{"compound": "elementary step RuF5* → RuF4* + F* on RuAl(100) (Al termination) with CH3 pre-adsorbed at 5.6 per nm²", "system": "supercell area of 1.07 nm²", "method": "rev-vdW-DF2", "remark": "this method missed its lab check on clean surfaces' barriers; the layer rearranges into a higher form than its reference, and a lower one may exist", "E_a from the adsorbed reactant [eV]": 0.57, "activation barrier for the back reaction starting from separately adsorbed products [eV]": 2.18, "transition-state destabilisation relative to the clean surface, both energies referenced to the gas (positive = less stable) [eV]": 1.49}
{"compound": "the reaction Al(iPr-amd)(C2H5)* → Al(C2H5)* + iPr-amd* on Al/Cu-terminated θ-CuAl2(101)", "system": "iPr-amd: N,N'-diisopropylacetamidinate", "method": "r²SCAN+rVV10//rev-vdW-DF2", "remark": "the same calculation in rev-vdW-DF2 missed its lab check; a much lower path may exist; DFT didn't follow the whole path", "E_a from the adsorbed reactant [eV]": 1.45}
{"compound": "Ru(0001) slab with an ordered (2×2) overlayer of O adatoms in threefold hcp positions (¼ monolayer)", "system": "surface Ru atom (bonded to H, O and 9 Ru, and to Si of the adsorbate; 1.0 Å below the adsorbate-free surface's top heavy atom) beside intact adsorbed SiH2(NEt2)2, areal coverage of 0.57 per square nanometer", "method": "r²SCAN ΔSCF on r²SCAN+rVV10 geometries", "remark": "its lab check passed, but had no case like this; partly dissociated, with a bond stretched by over 18%; at best metastable, as a reacted form is lower; a bond of the surface opens", "Ru 3d5/2 binding energy (referenced to the Fermi level, calibrated to one measured line) [eV]": 280.18, "XPS chemical shift of Ru 3d5/2 from the substrate component [eV]": 0.18, "initial-state Ru 3d5/2 chemical shift referenced to the substrate signal [eV]": 0.11, "Ru 3d5/2 core-level shift from the substrate line (final-state part only) [eV]": 0.07}
{"compound": "α-quartz SiO2(0001) with 9.7 F per nm², after replacing 2.1 O per nm² by 2 F each", "system": "reaction O(surface) + F2(g) → 2 F(surface) + 1/2 O2(g), 1.44 nm² cell", "method": "rev-vdW-DF2//r²SCAN+rVV10", "remark": "not checked against measurements", "mean ΔE_rxn from zero up to this coverage [eV]": -3.69}
{"compound": "bixbyite diindium trioxide", "system": "Bi substituting for In (BiIn), charge +1, spin 1/2, on the In site with 6 O at a mean 2.19 Å, about C2 symmetry, nucleus: O with 3 In at 2.16 to 2.25 Å and 1 Bi at 2.25 Å, 2.25 Å from the atom with the most spin, mean of 2 alike", "method": "HSE06 hybrid DFT", "isotropic hyperfine parameter a for ¹⁷O [MHz]": -40.6, "anisotropic part b of the ¹⁷O hyperfine interaction (A∥ = a_iso + 2b) [MHz]": -19.3, "quadrupolar coupling constant χ of oxygen-17 [MHz]": 0.68, "η_Q": 0.72, "spin density integrated over the atom's Voronoi cell [electrons]": 0.113, "l = 0 projected spin population in the atom's PAW sphere [electrons]": 0.005}
{"compound": "O_i point defect near the interface of a-HfO2 on a-Al2O3", "system": "inside the amorphous Al2O3 film, 4.9 Å off interface 1, 0 state bonded to 2 aluminum and 1 oxygen, -2 state bonded to 3 aluminum", "method": "TASK", "remark": "one site in one model; a metastable level in HSE06; the defect moves or rebonds away from this site; not converged with the cell's size; its depth differs with its charge; the same calculation in HSE06 missed its lab check", "trap energy E_T − E_V for the 0/-1 transition, with respect to the a-HfO2 valence band [eV]": 1.59, "trap energy E_T − E_V for the -1/-2 transition, with respect to the a-HfO2 valence band [eV]": 1.15}
{"compound": "InAlP2", "space_group": "P-4m2", "system": "Ti substituting for In (TiIn)", "method": "HSE06 hybrid DFT", "remark": "this method missed its lab check", "highest thermodynamically stable charge state [e]": 1, "lowest stable charge state q [e]": -1}
{"compound": "gas-phase abstraction SiH(N(CH3)2)3 + Br → Si(N(CH3)2)3 + HBr", "method": "ωB97M-V//ωB97X-D3(BJ)", "ΔH_r(T = 298 K) [kJ mol⁻¹]": 42.8, "Gibbs free energy change for the reaction at 100 °C and 1 bar [kJ mol⁻¹]": 26.6, "Gibbs free energy change for the reaction at 200 °C and 1 bar [kJ mol⁻¹]": 22.5, "Gibbs free energy change for the reaction at 300 °C and 1 bar [kJ mol⁻¹]": 18.4, "Gibbs free energy change for the reaction at 400 °C and 1 bar [kJ mol⁻¹]": 14.5}
{"compound": "3C-carborundum", "system": "B–B complex (BSi–BSi), 3C polytype, charge -1, spin 1/2, about Cs symmetry, nucleus: Si with 4 C at 1.87 to 1.90 Å, 1.87 Å from the atom with the most spin, mean of 2 alike", "method": "PBEsol on HSE06 geometries", "remark": "the isotropic part lacks core polarization", "Fermi-contact hyperfine coupling a for silicon-29 [MHz]": 20.2, "anisotropic ²⁹Si hyperfine constant b (A∥ = a + 2b) [MHz]": 0.42}
{"compound": "m-hafnium(IV) oxide", "system": "vacancy–Si complex (VO–SiHf), O site, CN = 3 (Hf), d_avg = 2.08 Å, M = 0 μB (q = 0), 1 μB (q = -1)", "method": "HSE06 hybrid DFT", "remark": "one vibration describes it poorly; the host also self-traps holes; from an extrapolated curve; such barriers missed their lab check, and real ones can be far lower", "nonradiative hole capture barrier in the Marcus approximation, charge state -1 before capture [eV]": 1.90}
{"compound": "gaseous CoCp(thf)⁺", "system": "quartet, cation of: (cyclopentadienyl)(tetrahydrofuran)cobalt", "method": "ωB97X-D3(BJ)", "E_ZPE [eV]": 5.570}
{"compound": "amorphous multicomponent oxide with In, Ga and Zn cations in a mole ratio of 10:1:1", "system": "O atom (bonded to 4 In; 3.71 Å from the defect) at interstitial H (charge +1; as a hydroxyl; nearest metals In at 2.7 Å, In at 2.7 Å, In at 2.9 Å, Zn at 3.1 Å and In at 3.1 Å)", "method": "r2SCAN meta-GGA", "remark": "such values missed their lab check; a learned potential made the glass", "¹⁷O NMR quadrupolar coupling parameter C_Q [MHz]": -2.26, "asymmetry parameter η of the electric field gradient tensor": 0.43}
{"compound": "elementary step Al(CH3)3* → Al(CH3)2* + CH3* on NiAl(110) (Al/Ni termination) precovered with 5.3 CH3 per nm²", "system": "supercell area of 0.94 nm²", "method": "rev-vdW-DF2", "remark": "this method puts whole depositions too far uphill", "energy of reaction with all species adsorbed separately [eV]": -0.25}
{"compound": "K atom occupying an W site in amorphous W39Si23N38", "system": "site-averaged", "method": "r2SCAN meta-GGA", "remark": "a learned potential made the glass", "K Bader charge [e]": 0.62, "Bader volume of K [Å³]": 13.7, "m_K [μ_B]": 0, "shortest interatomic distance from K [Å]": 2.41}
{"compound": "gas-phase dissociation PH(NMe2)⁺ → PH + NMe2⁺ (rearranged)", "method": "ωB97M-V//ωB97X-D3(BJ)", "remark": "not checked against measurements", "0 K dissociation energy [eV]": 2.11}
{"compound": "zirconium(III) nitride (ZrN)", "space_group": "Fm-3m", "system": "pulled along [111] under a steady isostatic pressure of 8 GPa, otherwise free to deform, stress and strain zeroed after pressurization", "method": "RPBE", "remark": "not checked against measurements; in r2SCAN an instability sets in before the peak", "ideal strength in tension (first peak of the true stress vs. strain curve) [GPa]": 93.3, "ε_eng at peak tensile stress [%]": 42.5}